Calculations on Fm-3m Ni(110) on F-43m LiAlGe(110) with r²SCAN+rVV10 (remark: this method failed a lab check: work of separation) yield a work of separation of 3.48 J/m².